At the ωB97M-V//ωB97X-D3(BJ) level, the reaction RuCl3(NH2)(g) → RuCl2(NH2)(g) + Cl(g) (remark: not checked against measurements) shows a 0 K bond dissociation energy of 2.57 eV.

At the r2SCAN-D4//ωB97X-D3(BJ) level, the gas-phase dissociation GaMe2(dmae) → GaMe2 + dmae (dmae: 2-dimethylaminoethoxo) (remark: not checked against measurements) shows a 0 K bond dissociation energy of 4.33 eV.

According to B2GP-PLYP-D3(BJ)//ωB97X-D3(BJ), the gas-phase dissociation Mg(OH)(OiPr) → Mg(OH) + OiPr (remark: not checked against measurements) has a 0 K bond dissociation energy of 4.12 eV.

According to r2SCAN-D4//ωB97X-D3(BJ), the gas-phase dissociation GeH2(OMe)2 → GeH(OMe)2 + H (remark: not checked against measurements) has a 0 K bond dissociation energy of 3.33 eV.

At the r2SCAN-D4//ωB97X-D3(BJ) level, the unimolecular decomposition of CH$_2$FCH$_2$(g) to CH$_2$FCH(g) and H(g) (parent molecule: 2-fluoroethyl radical) (remark: not checked against measurements; a ground state's spin is unsure) shows a 0 K bond dissociation energy of 4.51 eV.

According to ωB97M-V//ωB97X-D3(BJ), the gas-phase dissociation OiPr → Me2CO + H (parent molecule: isopropoxyl radical) (remark: not checked against measurements) has a 0 K bond dissociation energy of 0.46 eV.

According to B2GP-PLYP-D3(BJ)//ωB97X-D3(BJ), the reaction BCl$_3$(OH$_2$)(g) → BCl$_3$(g) + H$_2$O(g) (remark: not checked against measurements) has a 0 K bond dissociation energy of 0.17 eV.

According to ωB97M-V//ωB97X-D3(BJ), the gas-phase dissociation ZrCl2(NMe2) → ZrCl2 + NMe2 (remark: not checked against measurements) has a 0 K bond dissociation energy of 4.09 eV.

At the PBE0-D3(BJ)//ωB97X-D3(BJ) level, the unimolecular decomposition of IrO$_2$F$_2$(g) to IrO$_2$F(g) and F(g) (remark: not checked against measurements) shows a 0 K bond dissociation energy of 2.20 eV.

According to CCSD(T)//ωB97X-D3(BJ), the gas-phase dissociation ZrH2F → ZrH2 + F (remark: not checked against measurements) has a 0 K bond dissociation energy of 7.01 eV.

According to ωB97M-V//ωB97X-D3(BJ), the gas-phase dissociation Hf(vinyl)(OMe)3 → Hf(OMe)3 + C2H3 (remark: not checked against measurements) has a 0 K bond dissociation energy of 3.78 eV.

According to PBE0-D3(BJ)//ωB97X-D3(BJ), the gas-phase dissociation AlMe2Br → AlMe2 + Br (remark: not checked against measurements) has a 0 K bond dissociation energy of 4.48 eV.

According to PBE0-D3(BJ)//ωB97X-D3(BJ), the gas-phase dissociation BH2(OEt) → BH2 + OEt (remark: not checked against measurements; a structure keeps a stray imaginary mode) has a 0 K bond dissociation energy of 5.77 eV.

At the r2SCAN-D4//ωB97X-D3(BJ) level, the gas-phase dissociation InMe(NHMe) → In(NHMe) + CH3 (remark: not checked against measurements) shows a 0 K bond dissociation energy of 0.78 eV.

According to r2SCAN-D4//ωB97X-D3(BJ), the reaction CF3OCHF2(g) → CF3O(g) + CHF2(g) (parent molecule: difluoromethyl trifluoromethyl ether) (remark: not checked against measurements) has a 0 K bond dissociation energy of 4.18 eV.

At the PBE0-D3(BJ)//ωB97X-D3(BJ) level, the gas-phase dissociation GeH3(OiPr) → GeH3 + OiPr (remark: not checked against measurements) shows a 0 K bond dissociation energy of 3.56 eV.

According to B2GP-PLYP-D3(BJ)//ωB97X-D3(BJ), the gas-phase dissociation Ru(CO)3(NMe3) → Ru(CO)3 + NMe3 (remark: not checked against measurements) has a 0 K bond dissociation energy of 1.81 eV.

At the B2GP-PLYP-D3(BJ)//ωB97X-D3(BJ) level, the unimolecular decomposition of CrO$_2$Cl$_2$(g) to CrO$_2$Cl(g) and Cl(g) (remark: not checked against measurements; the double hybrid and the other functionals disagree; spin-contaminated) shows a 0 K bond dissociation energy of 6.29 eV.

According to r2SCAN-D4//ωB97X-D3(BJ), the gas-phase dissociation SeH(vinyl) → SeH + C2H3 (remark: not checked against measurements) has a 0 K bond dissociation energy of 2.97 eV.

At the B2GP-PLYP-D3(BJ)//ωB97X-D3(BJ) level, the unimolecular decomposition of SOI$_2$(g) to SI$_2$(g) and O(g) (remark: not checked against measurements) shows a 0 K bond dissociation energy of 3.83 eV.

According to PBE0-D3(BJ)//ωB97X-D3(BJ), the gas-phase dissociation 1-C4H8 → allyl + CH3 (parent molecule: 1-butene, allyl: allyl radical) (remark: not checked against measurements) has a 0 K bond dissociation energy of 3.04 eV.

According to B2GP-PLYP-D3(BJ)//ωB97X-D3(BJ), the gas-phase dissociation Ru(CO)(PMe3) → Ru(PMe3) + CO (remark: not checked against measurements; a ground state's spin is unsure; spin-contaminated) has a 0 K bond dissociation energy of 2.82 eV.

At the B2GP-PLYP-D3(BJ)//ωB97X-D3(BJ) level, the gas-phase dissociation SbCl2(OMe) → SbCl2 + OCH3 (remark: not checked against measurements) shows a 0 K bond dissociation energy of 3.15 eV.

At the B2GP-PLYP-D3(BJ)//ωB97X-D3(BJ) level, the reaction AlCl2(NC4H8)(g) → AlCl2(g) + NC4H8(g) (ligand: pyrrolidino) (remark: not checked against measurements) shows a 0 K bond dissociation energy of 3.98 eV.